Simulation summary

Within HSE06-D3(BJ)//r²SCAN+rVV10 with a ωB97M-V cluster correction, the etch step (*O)SiCl3 + HCl(g) + H2O(g) → *OH + H2O(g) + SiCl4(g) (HCl breaking the last Si-O back bond, with H2O as the proton's relay; once the site has reacted with 1 HCl) on hydroxylated α-quartz SiO2(0001) (9.7 geminal silanols/nm²) (1.44 nm² cell) (remark: r2SCAN+rVV10 missed its lab check on barriers; a higher saddle may lie on the way; a proton is already shared or passed in the adsorbed state) is found to have a ΔE‡ relative to the adsorbed reactants of 1.44 eV.